HfO₂:Sc (18.8 cat%) in the monoclinic P21/c phase with compensating V_O on 4.69% of sites, stress-free, Hf₂₆Sc₆O₆₁ SQS supercell, one configuration by GGA-PBEsol (remark: not checked against measurements) → pseudocubic short-axis length 5.120 Å, intermediate edge length of the pseudocubic cell 5.150 Å, longest pseudocubic lattice constant 5.259 Å
uncovered (110) face of molybdenum, Cl atom (bonded to 3 Mo of the surface) of reacted AlMe2Cl (split into C2H6Al (on Mo) and Cl (on Mo)), surface coverage 0.89 nm⁻² by RPBE ΔSCF on r2SCAN+rVV10 geometries (remark: not checked against measurements; other products may be lower) → core-level Cl 2p3/2 binding-energy shift (relative to Cl bonded to Al in gaseous AlMe2Cl, after adding the adsorbate-free surface's work function) -1.38 eV
Al₀.₂₅Ga₀.₇₅N (101̄0) surface, otherwise clean, reaction H* + H* → H2(g) (recombinative desorption) at two bonded surface atoms (Ga-H and N-H), periodic surface cell, 1.29 nm² by transition-state theory on rev-vdW-DF2//r2SCAN+rVV10 (remark: r2SCAN+rVV10 missed its lab check on barriers; one random arrangement of the alloy) → lg(k/s⁻¹) at 700 °C 1.5, lg(k/s⁻¹) at 900 °C 3.6, lg(k/s⁻¹) at 1100 °C 5.0
Ga-doped antipolar orthorhombic Pbca ZrO₂ with 12.5% Ga on the cation sites and 3.12% charge-compensating O vacancies on the O sites, stress-free, Zr₂₈Ga₄O₆₂ SQS supercell, one configuration by r²SCAN (remark: not checked against measurements) → calculated band-gap energy (counting any defect levels) 4.15 eV
In-Ga-Zn oxide (amorphous, 5:1:3 metal atomic ratio), Zn atom (bonded to 5 O; to 4 O without the defect; 3.80 Å from the defect) at interstitial H (charge -1; as a hydroxyl; nearest metals In at 2.5 Å, In at 2.6 Å, In at 2.6 Å, In at 2.7 Å and Zn at 3.4 Å) by r²SCAN (remark: not checked against measurements; a learned potential made the glass; it may ionize in a larger cell; metals trap two of the electrons, and in HSE06 such forms are almost never as stable as charge +1; includes a lasting rearrangement of the glass; without the cell's charged background, about 0.2 eV higher per unit of positive charge; with the core hole its sign may differ) → initial-state Zn 1s core-level shift (CLS) from the mean Zn binding energy in the defect-free film -0.38 eV, initial-state zinc 1s core-electron binding energy minus that of the same atom without the defect -0.47 eV
otherwise H-covered 4H-SiC(11-20), reaction SiCl2(g) → SiCl2* (addition to dangling bonds; the Si atom bridges the two sites) at two bonded surface atoms (bare Si and bare C), 1.07 nm² cell by HSE06-D3(BJ)//r2SCAN+rVV10 (remark: not checked against measurements) → reaction energy ΔE, separated reactants → product -2.42 eV
near-interface Si dangling bond with three C back-bonds at nitrided SiO₂ on polar-face 4H-SiC, 0.7 Å into the 4H-SiC from interface 1, the Si face, (0001), of 4H-SiC against nitrided SiO2, total charge 0, reaction: Si-H + H′2 → Si-H′ + HH′ by RPBE (remark: one path at one site in one model; the same calculation in HSE06 missed its lab check) → forward activation energy 2.31 eV, reverse energy barrier 2.31 eV, energy difference between final and initial states, E_f − E_i 0.00 eV
the gas-phase reaction LaCl3(NH2Me) → LaCl3 + MeNH2 by a collision-limit estimate on CCSD(T)//PBE0-D3(BJ) (remark: not checked against measurements) → common logarithm of an upper bound on the high-pressure-limit rate constant in s⁻¹ at 200 °C 3.4, common logarithm of an upper bound on the high-pressure-limit rate constant in s⁻¹ at 300 °C 6.0, common logarithm of an upper bound on the high-pressure-limit rate constant in s⁻¹ at 400 °C 7.8
GaN in P6₃mc, No. 186, Be substituting for Ga at the I1 intrinsic stacking fault on (0001), q = -1 by r²SCAN → beryllium Bader net charge at the nearest site to the fault plane 1.73 e, d_min(Be–X) at the site nearest the fault plane, X = any neighboring atom 1.826 Å, Bader charge of Be far from the fault 1.74 e, distance between Be and its closest neighboring atom, far from the fault 1.828 Å
H-covered Ru(0001) (1 ML, fcc sites), reaction aniline → NHPh* + H* (by N-H scission), simulation cell cross-section 1.01 nm² by r2SCAN+rVV10 (remark: this method missed its lab check on barriers) → energy barrier with respect to the adsorbed state 2.02 eV, TS energy relative to separated reactants 1.21 eV
FeSi-type RuSi, interstitial Mo by r²SCAN (remark: the spin is unsure; a lower state may be missing) → number of unpaired electrons in the +3 charge state 1, number of unpaired electrons in the +2 charge state 0.0, μ_Mo in the PAW sphere at defect charge state q = +3 0.05 μ_B
α-cristobalite SiO2(101) with 4.9 NH2 per nm², band of the Si-N stretch of NH2 bonded to Si (mixed with the motion of the slab's own bonds; rock of NH2 bonded to Si; 2 modes per cell) at the reacting site before the step N-H* + HfCl4 → N-HfCl3* + HCl, 1.6 nm² cell by r2SCAN+rVV10 (remark: such values missed their lab check in r2SCAN+rVV10; one of several forms of this termination) → ω_harm (intensity-weighted mean) 895 cm^-1, ω_harm (D in place of H) 852 cm^-1
Si-I, pair made of interstitial F and interstitial O, charge 0, spin 1/2, about Cs symmetry, nucleus: Si with 4 Si at 2.31 to 2.37 Å and 1 F at 2.49 Å, 2.33 Å from the atom with the most spin by DD-PBE0 on HSE06 geometries (remark: this charge is never the stable one) → site spin magnetisation (Voronoi-cell integration) 0.027 electrons
InGaZnO₄ (amorphous, quench rate = 270 K/ps), Zn atom (with a share of the trapped electrons; neighbours O at 1.97, 2.26, 2.29 and 2.47 Å; nearest metal In at 2.60 Å; 1.82 Å from the defect) at an O vacancy (charge 0; the missing O was bonded to 2 In, 1 Ga and 1 Zn; nearest metals Zn at 1.8 Å, In at 1.9 Å, In at 2.7 Å, Ga at 3.3 Å and Ga at 3.5 Å) by LAK ΔSCF on r2SCAN geometries (remark: not checked against measurements; a learned potential made the glass; includes a lasting rearrangement of the glass) → Zn 2p chemical shift in binding energy, referenced to the average of all Zn sites in the defect-free film 0.28 eV
an extra Ni atom in amorphous SiO2, charge -1, mean over cells' lowest sites by r²SCAN (remark: this method missed its lab check; a learned potential made the glass) → d_NN of Ni 1.85 Å
zinc-blende CdS in F-43m, interstitial Mo, in the growth that favours it most, with chemical potentials relative to the elements of 0 eV for Mo by r2SCAN with HSE06 band edges (remark: a lower state may be missing; not checked against measurements) → formation energy E_f of the defect with charge +2 for a Fermi level at the top of the valence band 0.71 eV, formation energy E_f of the defect with charge +1 for a Fermi level at the top of the valence band 2.16 eV